Computed values

conversion of adsorbed CH3OH and adsorbed iodine into adsorbed CH3O and adsorbed HI on Mo(110) by r2SCAN+rVV10//rev-vdW-DF2 (remark: the same calculation in rev-vdW-DF2 missed its lab check) → transition-state energy relative to the separately adsorbed reactants 1.37 eV
the reaction Ru(dmbd)* + O* → Ru(CH3C(CH)C(CH2)CH3)* + OH* on Ru(0001), dmbd: 2,3-dimethylbutadiene by r2SCAN+rVV10//rev-vdW-DF2 (remark: the same calculation in rev-vdW-DF2 missed its lab check) → transition-state energy relative to the separately adsorbed reactants 1.79 eV
H transfer from adsorbed NH3 to adsorbed acac, giving Hacac* + NH2*, on Ir(211), Hacac: acetylacetone (enol), acac: acetylacetonate by rev-vdW-DF2 (remark: this method missed its lab check; the barrier may be too low, as DFT didn't follow the whole path) → transition-state energy relative to the separately adsorbed reactants 1.06 eV
conversion of adsorbed C2H5 and adsorbed oxygen into adsorbed CH3CH and adsorbed OH on Rh(111) by r2SCAN+rVV10//rev-vdW-DF2 (remark: the same calculation in rev-vdW-DF2 missed its lab check; the slab's lower magnetic state isn't used) → transition-state energy relative to the separately adsorbed reactants 1.32 eV